| Crystal | Space group | Functional | Rigidity modulus [GPa] | Young's modulus (Y) [GPa] | Poisson's coefficient ν | Crystal density [g/cc] | Inverse volume compressibility [GPa] | Universal elastic anisotropy index | expt. |
|---|---|---|---|---|---|---|---|---|---|
| ordered In₀.₂₅Ga₀.₆₂₅Al₀.₁₂₅ | #2 | r2SCAN | 18.7 | 50.1 | 0.34 | 6.12 | 49.0 | 2.3 | - |
| Ti | Fm-3m | r2SCAN | 34.4 | 89.9 | 0.31 | 4.55 | 77.9 | 4.4 | Ti (P63/mmc): shear modulus = 43.8 GPa (293 K), Young's modulus = 115.7 GPa (isotropic), Poisson's ratio = 0.35 (298 K), bulk modulus = 110 GPa (polycrystal, 99.0% Ti, annealed bar); Ti (hexagonal, P63/mmc): density = 4.54 g/cm³ |
| Cs₂GeS₄ | #12 | r2SCAN+rVV10 | 9.2 | 23.7 | 0.29 | 3.49 | 18.1 | 0.87 | Cs2GeS4 (monoclinic): density = 3.45 g/cm³ (calculated from lattice parameters, X-ray) |
| Mn5Fe | C2/m | r2SCAN | 54.5 | 136 | 0.25 | 6.82 | 88.1 | 3.4 | - |